Simulation summary

Calculations on Pd2SeS in P42/mcm with r2SCAN+rVV10 yield a net magnetic moment μ of 0.00 μ_B/atom.

With r2SCAN+rVV10, we obtain for monoclinic Fe$_{3}$As$_{4}$ in C2/m a net magnetic moment μ of 0.00 μ_B/atom.

With r2SCAN+rVV10, we obtain for rhombohedral GaZnSi$_{2}$P$_{4}$ in R-3m a net magnetic moment μ of 0.00 μ_B/atom.

Calculations on triclinic TcMo$_{5}$SrK$_{9}$O$_{24}$ in P1 with HSE06 yield a net magnetic moment μ of 0.00 μ_B/atom.

With r2SCAN+rVV10, we obtain for orthorhombic InPbTeI in Pmm2 a net magnetic moment μ of 0.00 μ_B/atom.

Calculations on triclinic SnCa$_{2}$SiTe$_{6}$ in P-1 with r2SCAN yield a net magnetic moment μ of 0.00 μ_B/atom.

Calculations on BiB4N4 in R-3m with r2SCAN+rVV10 yield a net magnetic moment μ of 0.00 μ_B/atom.

With r2SCAN, we obtain for monoclinic ZrSr$_{3}$Se$_{5}$ in P2$_{1}$/c a net magnetic moment μ of 0.00 μ_B/atom.

Calculations on orthorhombic SnIn$_{2}$O$_{2}$ in Pbcm with r2SCAN+rVV10 yield a net magnetic moment μ of 0.00 μ_B/atom.

With r2SCAN+rVV10, we obtain for monoclinic V$_{2}$NbLaSe$_{5}$ in P2$_{1}$ a net magnetic moment μ of 0.00 μ_B/atom.

Calculations on Ge3MoN3 in P21/c with r2SCAN yield a net magnetic moment μ of 0.00 μ_B/atom.

With r2SCAN, we obtain for monoclinic Os$_{8}$TaTi in Pm a net magnetic moment μ of 0.00 μ_B/atom.

Calculations on orthorhombic InZn$_{3}$N$_{3}$ in Pmn2$_{1}$ with r2SCAN yield a net magnetic moment μ of 0.00 μ_B/atom.

Calculations on orthorhombic Al$_{2}$SrBa$_{2}$N$_{4}$ in Pnma with r2SCAN yield a net magnetic moment μ of 0.00 μ_B/atom.

Calculations on monoclinic VMg$_{3}$O$_{4}$ in P2/m with HSE06 yield a net magnetic moment μ of 0.00 μ_B/atom.

Calculations on tetragonal AlZr$_{6}$Ge in P4/mbm with r2SCAN yield a net magnetic moment μ of 0.00 μ_B/atom.